Calculated properties

Mo3ReS8 in Pmm2 / r2SCAN+rVV10 / density: 5.619 g/cc / mean NN distance: 2.391 Å / cell parameter a: 3.165 Å / b lattice parameter: 12.39 Å / cell length c: 5.506 Å / average of the 3 shortest interatomic distances from the S site: 2.402 Å
MgSiN2 in R3m, -1.5% biaxial strain in the (0001) plane / PBE / lowest optical-branch frequency at the BZ center (negative for an imaginary mode): 197.8 cm^-1
SnSi3Ge4 in P-43m, +1% biaxial strain in the (001) plane / GFN1-xTB (tight binding) (remark: doubtful: the gap is so narrow that the bands may be crossed or inverted) / calculated minimum direct band gap: 0.128 eV
TaLi2AsO6 in R-3, #148, on the lattice of Li2TaNbO6 / PBEsol / mean NN distance: 1.937 Å / average of the 6 shortest interatomic distances from the As site: 1.876 Å
GaBP2 in R3m, #160, +2% biaxial strain in the (0001) plane, other dimensions held / r2SCAN / E(ε) − E(0): 10.06 meV atom⁻¹ / average of the two in-plane principal stresses (tension taken as positive): 4.884 GPa
Al2NiTa in I-4m2, #119, -4.5% uniaxial strain along [001] / SCAN / DOS within ~0.2 eV of E_F: 0.727 states/eV per atom / average Fermi velocity: 3.237 10⁵ m/s
Mn2Na2PAs in P4mm, #99, spins ferromagnetic / PBE / DOS within ~0.4 eV of E_F: 0.579 states/eV per atom / spin polarisation of the electronic states near the Fermi level: -17.58 % / maximum local spin moment: 1.562 μ_B
cubic PbCsBr3 in Pm-3m, #221 / GW (G₀W₀@LDA) / calculated minimum direct band gap: 2.620 eV
Co6TiMgC2 in P4/mmm, #123, +2% uniaxial strain along [100], other dimensions held / MACE-MPA-0 (machine-learned potential) / E(ε) − E(0): 4.490 meV atom⁻¹ / uniaxial stress (tension positive): 6.630 GPa
3C-SiC / PW91 (remark: doubtful: it includes the strain energy of another functional's geometry) / E_form: -0.29 eV/atom; vs measured: formation enthalpy = -65.3 kJ/mol, or -0.338 eV/atom (β, cubic, 298 K)
Cr16Y3ErP4 in P6/mmm, #191 / PBE / average volume per atom: 14.5 Å³/atom
cubic perovskite ZrCdO3 / MACE-MPA-0 (machine-learned potential) / E_form: -2.24 eV/atom
NbTiBa2S6 in P-3m1, #164 / PBEsol / density: 4.510 g/cc / mean NN distance: 2.621 Å / cell parameter a: 6.741 Å / cell length c: 5.686 Å / average of the 6 shortest interatomic distances from the Nb site: 2.452 Å
Pt2CuAl6 in I4/mmm, +1.5% biaxial strain in the (001) plane, other dimensions held / MACE-MPA-0 (machine-learned potential) / E(ε) − E(0): 5.354 meV atom⁻¹ / average of the two in-plane principal stresses (tension taken as positive): 3.255 GPa
MnCdSe2 in R-3m, #166, +1.5% uniaxial strain along [0001] / PBE / net magnetization: 0.00 Bohr magnetons per atom
WMo3S6Se2 in Pm, -0.5% uniaxial strain along [010] / PET-OMat-S+D3(BJ) (machine-learned potential) / average volume per atom: 18.0 Å³/atom
BaTiO3 in Amm2 / PBEsol / calculated energy gap: 2.15 eV; vs measured: BaTiO3 (perovskite): band gap = 3.4 eV (thermal gap (electron-hole ionisation enthalpy), extrapolated to 0 K)
CuAl2 in P-3m1, #164 / PW91 / calculated energy gap: 0.00 eV; vs measured: CuAl2 (CuAl2 type, I4/mcm): band gap = 0 eV (a metal, no gap)
PbLa2S4 in I-42d, #122, -3% uniaxial strain along [110] / PBE / average transverse strain: 1.316 %
SnGe2SiO8 in Imm2, at 12 GPa / mBJ / directionally averaged hole effective mass (harmonic mean): 1.545 m_0
Cr2Te3 in P-31c, #163, +3% biaxial strain in the (0001) plane / CHGNet 0.3.0 (machine-learned potential) / E(ε) − E(0): 4.223 meV atom⁻¹ / average of the two in-plane principal stresses (tension taken as positive): 0.928 GPa
HfGeSi in C2/c, #15 / PBEsol / density: 9.389 g/cc / mean NN distance: 2.659 Å / cell parameter a: 5.083 Å / b lattice parameter: 8.669 Å / cell length c: 5.152 Å / lattice parameter β (conventional cell): 119.5 °
L12 Pt3Ni in Pm-3m / LDA / bulk modulus B: 291 GPa
Ta2CS in R-3m, #166, -2.4% biaxial strain in the (10-10) plane / PBE / DOS within ~0.2 eV of E_F: 0.324 states/eV per atom / average Fermi velocity: 5.918 10⁵ m/s
InSbSe2Te in R3m, #160, +2% biaxial strain in the (0001) plane, other dimensions held / LDA (VWN) / calculated energy gap: 0.21 eV
Al2AsSb in P-4m2, #115 / HSE06 / calculated energy gap: 1.44 eV
Co3LiRb2F12 in C2/m, #12 / PBE+U / cell parameter a: 12.26 Å / b lattice parameter: 7.380 Å / cell length c: 7.160 Å / lattice parameter β (conventional cell): 123.0 °
perovskite TaKO3, +1.6% biaxial strain in the (001) plane / PBE0@PBE / calculated energy gap: 4.49 eV; vs measured: TaKO3 (Pm-3m): band gap = 3.5 eV (n-type)
Al2Zn in P-3m1, #164, -3% biaxial strain in the (0001) plane, other dimensions held / PET-OMAD-S (machine-learned potential) / E(ε) − E(0): 17.40 meV atom⁻¹ / average of the two in-plane principal stresses (tension taken as positive): -6.711 GPa
W4S3Se4Te in P3m1, #156, at 1.5 GPa / HSE06@PBE / calculated minimum direct band gap: 1.218 eV
WSiC2 in P63mc, -1.5% biaxial strain in the (0001) plane / LDA / DOS within ~0.2 eV of E_F: 0.486 states/eV per atom
Cr2CaBaO6 in P4/mmm, #123 / PBEsol (remark: not the ground state) / cell parameter a: 3.828 Å / cell length c: 7.544 Å / density: 5.669 g/cc / mean NN distance: 2.041 Å / minimum first-shell distance around Ca: 2.613 Å / longest center-to-vertex distance in the Ca coordination polyhedron: 2.707 Å